First-principles data

| crystal | symmetry | case | theory | remark | specific surface energy [J/m^2] | expt. |
|---|---|---|---|---|---|---|
| BaMg<sub>2</sub>N<sub>2</sub> | P-3m1 | (20-21) face | DFT-r2SCAN | - | 0.63 | - |
| NdScSb | I4/mmm | (001) surface | DFT-r2SCAN | - | 0.75 | - |
| CPRu<sub>2</sub>Y | Cmcm | (111) face | r2SCAN+rVV10 | - | 2.20 | - |
| O<sub>7</sub>PbTi<sub>3</sub> | P2<sub>1</sub>/m | (011) face | DFT-r2SCAN | - | 0.70 | - |
| CaO<sub>6</sub>Si<sub>2</sub>Zn clinopyroxene | - | (110) face | DFT-r2SCAN | - | 0.90 | - |
| Zr4Al3Ge | Pmm2 | (110) surface | DFT-r2SCAN | - | 1.73 | - |
| Sc15OsMo8O48 | Fmm2 | (20-1) surface | DFT-r2SCAN | - | 0.89 | - |
| NPbTh | P4/nmm | (101) face | DFT-r2SCAN | - | 0.87 | - |
| bct Sn | I4/mmm | (112) surface | DFT-r2SCAN | perhaps lowered by a distortion | 0.19 | Sn (phase not stated): mean surface energy 0.685 J/m² (at high temperature, zero creep) |
| aragonite calcium carbonate | Pnma | (100) face | r2SCAN+rVV10 | - | 0.80 | CaCO3 (R-3c): surface energy 0.23 J/m² (single crystal, 298 K) |
| LiSmW2O8 (lithium samarium tungsten oxide) | #2 | (100)-oriented surface | DFT-r2SCAN | - | 0.52 | - |
| Ag<sub>13</sub>Ga<sub>5</sub> | Pm | (20-3) face | DFT-r2SCAN | - | 0.92 | - |
| ScB<sub>12</sub> (scandium dodecaboride) | Fm-3m | (331) face | r2SCAN+rVV10 | - | 2.94 | - |
| Ru2VGa | Fm-3m | (311) surface | DFT-r2SCAN | - | 3.06 | - |
| Al<sub>8</sub>Fe<sub>4</sub>U | I4/mmm | (101) face | DFT-r2SCAN | - | 2.00 | - |
| Ga<sub>2</sub>Th<sub>3</sub> | P4/mbm | (211) face | DFT-r2SCAN | - | 1.20 | - |